When beryllium telluride (BeTe) (space group #136) (-1% uniaxial strain along [110]) is calculated with r2SCAN, the average Poisson strain is 0.298 %.
When Nb3AsP2 (space group #187) is calculated with r2SCAN+SOC, the calculated bandgap energy is 0.00 eV.